DFT results

## substitutional N on an O site with added H near the amorphous Al2O3/amorphous InGaZnO4 interface, 6.5 Å into the amorphous InGaZnO4 from interface 1
TASK results
remark: one site in one model; shallow levels aren't counted; the passivant doesn't stay bonded at the defect; includes a wider rearrangement of the stack; a more oxidized form may be more stable; its depth differs with its charge
preferred charge state for a Fermi level at the valence band top of amorphous InGaZnO4: 6 e
stable defect charge for the Fermi level at the bottom of the conduction band of amorphous InGaZnO4: 0.00 e

## substitutional N on an O site with added H near the amorphous SiO2/amorphous InGaZnO4 interface, 6.3 Å into the amorphous InGaZnO4 from interface 2
HSE results
remark: one site in one model; shallow levels aren't counted; the passivant doesn't stay bonded at the defect; includes a wider rearrangement of the stack; a more oxidized form may be more stable
preferred charge state for a Fermi level at the valence band top of amorphous InGaZnO4: 6 e
stable defect charge for the Fermi level at the bottom of the conduction band of amorphous InGaZnO4: 0.00 e

## interstitial O near the interface of amorphous HfO2 on amorphous InGaZnO4, 0.7 Å into the amorphous InGaZnO4 from interface 2, bonded to 1 Hf + 1 In + 1 O at charge +1, bonded to 2 Hf + 1 In at charge -2
HSE results
remark: one site in one model; shallow levels aren't counted; the defect moves or rebonds away from this site
preferred charge state for a Fermi level at the valence band top of amorphous InGaZnO4: 1 e
stable defect charge for the Fermi level at the bottom of the conduction band of amorphous InGaZnO4: -2 e